Calculated properties

crystal, space group, case, theory, result
Ga6NP5, C222, "+2.4% biaxial strain in the (001) plane, other dimensions held", PBE, directionally averaged hole effective mass (harmonic mean) 0.161 m_e; energy relative to the unstrained structure 12.56 meV/atom; average in-plane stress (tensile positive) 4.215 GPa
CdMgSSe, P3m1, +1% [1-100] uniaxial strain, r2SCAN, directionally averaged hole effective mass (harmonic mean) 0.477 m_e
Al4Se3S, P3m1, -, LDA, directionally averaged hole effective mass (harmonic mean) 0.429 m_e
magnesium metasilicate, C2/m, -, r2SCAN+D3(BJ)-ATM, directionally averaged hole effective mass (harmonic mean) 2.544 m_e